Computed values

At the transition-state theory on RPBE with PBEsol's prefactor level, a single Co atom adsorbed on a pseudomorphic Ru bilayer on Cu(111) (remark: not checked against measurements; the adatom is partly embedded, or the surface buckles under it; probably depends on the cell's size; the added element's arrangement is assumed; the prefactor is assumed, and may be tenfold off) shows an adatom-surface atom exchange rate per path at 25 °C of 8.1e-12 s⁻¹, an adatom-surface atom exchange rate per path at 100 °C of 4.5e-07 s⁻¹, an adatom-surface atom exchange rate per path at 250 °C of 0.11 s⁻¹ and an adatom-surface atom exchange rate per path at 400 °C of 110 s⁻¹.